First-principles data

| crystal | symmetry | case | theory | remark | result |
|---|---|---|---|---|---|
| baddeleyite (zirconia) | - | substitutional As on the O site, O site in a shell of 3 Zr, mean radius 2.09 Å, charge states +6 and +5 with net moments of 1 μB and 0 μB respectively, the +5 state being metastable | DD-r2SCAN | it has rearranged away from the named sites; one charge is never the lowest (negative U); an unsure charge correction; the host also self-traps holes; such values missed their lab check | vertical emission energy if radiative (hole capture at charge +5) 0.11 eV; vertical photoionization energy (hole release from charge +6) 3.09 eV |
| wurtzite AlN | P63mc | Ga on Al's site next to a vacancy of N, net spin 1 μB at charge +2 and 0 μB at charge +1 | DD-r2SCAN | such values missed their lab check | vertical emission energy if radiative (electron capture at charge +2) 3.98 eV; vertical photoionization energy (electron release from charge +1) 6.35 eV; vertical emission energy if radiative (hole capture at charge +1) 0.30 eV; vertical photoionization energy (hole release from charge +2) 2.67 eV |
| α-alumina | - | substitutional Be on the Al site, spin-polarized, total moment 3 μB at charge state +2 and 2 μB at charge state +1 | HISS | the spin is unsure; such values missed their lab check | vertical emission energy if radiative (electron capture at charge +2) 7.02 eV; vertical photoionization energy (hole release from charge +2) 2.42 eV |
| 3C-silicon carbide | - | substitutional Be on the Si site, spin-polarized, total moment 2 μB at charge state 0 and 1 μB at charge state -1 | HISS | the spin is unsure; such values missed their lab check | vertical emission energy if radiative (electron capture at charge 0) 1.31 eV; vertical photoionization energy (electron release from charge -1) 2.61 eV; vertical emission energy if radiative (hole capture at charge -1) 0.14 eV; vertical photoionization energy (hole release from charge 0) 1.44 eV |
| baddeleyite-type hafnium oxide | - | complex of substitutional C on the O site and a vacant O site, O sites with 4 Hf ligands, mean bond length 2.20 Å, and 3 Hf ligands, mean bond length 2.08 Å, net spin moment 0 μB when the charge is +2 and 1 μB when it is +1, metastable geometry at charge +1 | DD-r2SCAN | it has rearranged away from the named sites; one charge is never the lowest (negative U); such values missed their lab check | vertical emission energy if radiative (electron capture at charge +2) 0.47 eV; vertical photoionization energy (electron release from charge +1) 3.11 eV |
| MgO (magnesium oxide) | Fm-3m | substitutional Ag on the Mg site, spin-polarized, total moment 2 μB at charge state +1 and 1 μB at charge state 0 | HISS | such values missed their lab check | vertical emission energy if radiative (electron capture at charge +1) 4.50 eV; vertical photoionization energy (electron release from charge 0) 6.97 eV; vertical emission energy if radiative (hole capture at charge 0) 0.84 eV; vertical photoionization energy (hole release from charge +1) 3.31 eV |
| monoclinic gallium oxide | - | substitutional P on the O site, O site in a shell of 3 Ga, mean radius 1.91 Å, charge states +2 and +1 with net moments of 1 μB and 0 μB respectively, the +1 state being metastable | r2SCAN | one charge is never the lowest (negative U); the host also self-traps holes; such energies were too low in their lab check | vertical emission energy if radiative (hole capture at charge +1) 0.30 eV; vertical photoionization energy (hole release from charge +2) 2.44 eV |
| silicon-I | - | complex of a substitutional Ge impurity and a substitutional Pt impurity, spin-polarized, total moment 0 μB at charge state +2 and 1 μB at charge state +1 | HISS | the pair isn't bound at some charges; such values missed their lab check | vertical emission energy if radiative (electron capture at charge +2) 1.12 eV; vertical photoionization energy (hole release from charge +2) 0.30 eV |
| ZrSiO4 (zirconium silicate) | I4_1/amd | substitutional La on the Zr site, spin-polarized, total moment 2 μB at charge state +1 and 1 μB at charge state 0 | HSE06 | such energies were too low in their lab check | vertical emission energy if radiative (electron capture at charge +1) 5.05 eV; vertical photoionization energy (hole release from charge +1) 1.41 eV |
| wurtzite BeO | P63mc | vacancy of Be, net spin 2 μB at charge 0 and 1 μB at charge -1 | HSE06 | such energies were too low in their lab check | vertical emission energy if radiative (electron capture at charge 0) 6.82 eV; vertical photoionization energy (electron release from charge -1) 8.70 eV; vertical emission energy if radiative (hole capture at charge -1) 0.86 eV; vertical photoionization energy (hole release from charge 0) 2.74 eV |
| rutile TiO2 | P42/mnm | Re on Ti's site, net spin 1 μB at charge +2 and 2 μB at charge +1, in a metastable form at charge +1 | HISS | depends on the cell's size; the host also self-traps holes; such values missed their lab check | vertical emission energy if radiative (hole capture at charge +1) 1.48 eV; vertical photoionization energy (hole release from charge +2) 3.45 eV |
| ZB gallium arsenide | - | substitutional Cu on the Ga site, spin-polarized, total moment 2 μB at charge state 0 and 1 μB at charge state -1 | DD-r2SCAN | such values missed their lab check | vertical emission energy if radiative (electron capture at charge 0) 1.01 eV; vertical photoionization energy (electron release from charge -1) 1.14 eV; vertical emission energy if radiative (hole capture at charge -1) 0.21 eV; vertical photoionization energy (hole release from charge 0) 0.34 eV |
| rutile SnO2 | P42/mnm | Pd on Sn's site, net spin 1 μB at charge +1 and 0 μB at charge 0 | HISS | such values missed their lab check | vertical emission energy if radiative (electron capture at charge +1) 2.05 eV; vertical photoionization energy (hole release from charge +1) 2.00 eV |
| β-Si3N4 | P63/m | C on Si's site next to C on Si's site, net spin 1 μB at charge -1 and 0 μB at charge -2, in a metastable form at charge -1 | r2SCAN | one charge is never the lowest (negative U); such energies were too low in their lab check | vertical emission energy if radiative (electron capture at charge -1) 3.43 eV; vertical photoionization energy (hole release from charge -1) 1.56 eV |
| α-quartz silica | - | B interstitial defect, total spin moment of 1 μB in the 0 charge state and 0 μB in the -1 charge state, with a metastable structure in the 0 charge state | HISS | one charge is never the lowest (negative U); such values missed their lab check | vertical emission energy if radiative (electron capture at charge 0) 1.78 eV; vertical photoionization energy (electron release from charge -1) 5.57 eV; vertical emission energy if radiative (hole capture at charge -1) 3.41 eV; vertical photoionization energy (hole release from charge 0) 7.20 eV |
| 2H-tungsten diselenide | P6_3/mmc | substitutional N on the Se site, spin-polarized, total moment 1 μB at charge state 0 and 0 μB at charge state -1 | r2SCAN | such energies were too low in their lab check | vertical emission energy if radiative (electron capture at charge 0) 0.83 eV; vertical photoionization energy (electron release from charge -1) 0.87 eV; vertical emission energy if radiative (hole capture at charge -1) 0.21 eV; vertical photoionization energy (hole release from charge 0) 0.25 eV |
| HfZrO4 (HZO) | Pc | complex of substitutional Si on the Hf site and a vacant O site, O position, neighbour shell 2 Hf + 1 Zr averaging 2.11 Å, spin moment 0 μB at q = +2, 1 μB at q = +1 | HSE06 | one charge is never the lowest (negative U); the host also self-traps holes; such energies were too low in their lab check | vertical emission energy if radiative (hole capture at charge +1) 2.96 eV; vertical photoionization energy (hole release from charge +2) 5.38 eV |
| InGaZnO4 (IGZO) | P2/m | complex of substitutional Mg on the Zn site and a F interstitial defect, cation-ordered structure, total magnetic moment 1 μB for q = 0 and 0 μB for q = -1 | HSE06 | the same atoms are lower as another defect; such energies were too low in their lab check | vertical emission energy if radiative (electron capture at charge 0) 0.24 eV; vertical photoionization energy (hole release from charge 0) 2.78 eV |
| wurtzite gallium nitride | P6_3mc | complex of substitutional Cd on the Ga site and a vacant Ga site, spin-polarized, total moment 1 μB at charge state +1 and 0 μB at charge state 0 | r2SCAN | the same atoms are lower as another defect; such energies were too low in their lab check | vertical emission energy if radiative (electron capture at charge +1) 1.28 eV; vertical photoionization energy (electron release from charge 0) 2.16 eV; vertical emission energy if radiative (hole capture at charge 0) 0.21 eV; vertical photoionization energy (hole release from charge +1) 1.09 eV |
| zincblende zinc selenide | - | substitutional Pb on the Zn site, spin-polarized, total moment 0 μB at charge state +2 and 1 μB at charge state +1 | HISS | such values missed their lab check | vertical emission energy if radiative (electron capture at charge +2) 1.71 eV; vertical photoionization energy (electron release from charge +1) 2.63 eV; vertical emission energy if radiative (hole capture at charge +1) 0.23 eV; vertical photoionization energy (hole release from charge +2) 1.15 eV |
| tetragonal strontium titanate | - | substitutional Au on the Ti site, spin-polarized, total moment 0 μB at charge state +1 and 1 μB at charge state 0 | HISS | one charge is never the lowest (negative U); depends on the cell's size; may include a distortion of the host itself; such values missed their lab check | vertical emission energy if radiative (electron capture at charge +1) 0.18 eV; vertical photoionization energy (electron release from charge 0) 3.21 eV; vertical emission energy if radiative (hole capture at charge 0) 0.84 eV; vertical photoionization energy (hole release from charge +1) 3.88 eV |
| bixbyite yttrium oxide | - | substitutional Ti on the Y site, Y site, CN = 6 (O), d_avg = 2.28 Å, M = 1 μB (q = 0), 2 μB (q = -1) | DD-r2SCAN | the host also self-traps holes; such values missed their lab check | vertical emission energy if radiative (hole capture at charge -1) 4.48 eV |
| zinc-blende AlAs | F-43m | Ge on Al's site, net spin 0 μB at charge +1 and 1 μB at charge 0 | r2SCAN | such energies were too low in their lab check | vertical emission energy if radiative (electron capture at charge +1) 0.05 eV; vertical photoionization energy (electron release from charge 0) 0.45 eV; vertical emission energy if radiative (hole capture at charge 0) 1.36 eV; vertical photoionization energy (hole release from charge +1) 1.76 eV |
| α-quartz GeO2 | P3121 | Mg on Ge's site, net spin 4 μB at charge +2 and 3 μB at charge +1, in a metastable form at charge +2 and +1 | r2SCAN | the same atoms are lower as another defect; one charge would lose its carrier to a band; such energies were too low in their lab check | vertical emission energy if radiative (electron capture at charge +2) 3.98 eV; vertical photoionization energy (hole release from charge +2) 0.24 eV |